Calculated properties

r²SCAN+rVV10 run on amorphous Si3N4 functionalized with fluorine at 4.3 atoms/nm² and NH at 4.3 groups/nm², reaction F* + RuO4 → RuO4F* (bound by one of its O in the place of that F), supercell area of 1.16 nm² (remark: its edge-sharing tetrahedra may be unusually reactive; one patch of a glass that a learned potential made; the slab has a lower form) finished: interatomic distance across the newly formed Ru–F bond in the relaxed product = 2.03 angstrom, interatomic distance across the newly formed O–Si bond in the relaxed product = 1.65 angstrom